Computed values

Task: estimate the HSE06 result for C11b Cr2Al (I4/mmm, No. 139).
Answer: average DOS within approximately ±0.2 eV of the Fermi level 0.473 states/eV per atom and mean Fermi speed 4.856 10⁵ m/s

Task: estimate the SevenNet-0 (machine-learned potential) result for YMn3Ga9 (C2/m).
Answer: lowest ω_opt(Γ) (< 0 if imaginary) 43.83 1/cm

Q: What does r²SCAN give for trigonal TiCuAgF8 (P3m1, No. 156)?
A: The atomic volume is 12.9 A^3/atom.

Q: What does HSE06 give for tetragonal Zr4AuIn3 (P4/mmm, No. 123)?
A: The bulk modulus B0 is 109 GPa.

Task: estimate the GGA-PBEsol result for monoclinic Hf5Rh (C2/m, No. 12).
Answer: atomic volume 19.7 A^3/atom

Task: estimate the r²SCAN result for Cr3Si-type Mo3Al (-1% axial strain in the [111] direction).
Answer: atomic volume 15.1 A^3/atom

Q: What does PET-MAD-S 1.6 (machine-learned potential) give for rhombohedral BaCaIr3Rh (R-3m, No. 166)?
A: The bulk modulus B0 is 134 GPa.

Task: estimate the PBEsol+DMFT result for monoclinic MnNi5 (C2/m, No. 12).
Answer: largest screened d-shell local moment in the paramagnetic phase 3.254 μB and max. d-shell μ_inst 3.475 μB